Calculated properties

compound & system & functional & remark & loss of infrared intensity per cell, expressed as that of a single line of equal height [km/mol] \\
\hline
Q³ α-cristobalite SiO2(101) surface (4.9 SiOH nm⁻²) & loss peak (mostly the O-H stretch of weakly hydrogen-bonded OH bonded to Si; the lower in wavenumber of 2 such) in the infrared difference spectrum (after less before, reacting groups only, field normal to the surface, 20 cm-1 line width) of the step O-HfI3* + H2S → O-HfI2(SH)* + HI (earlier: HfI4 binds at O-H and loses I as HI), supercell cross-section 1.6 nm² & r²SCAN+rVV10 & not checked against measurements; the product may have lower forms & 120 \\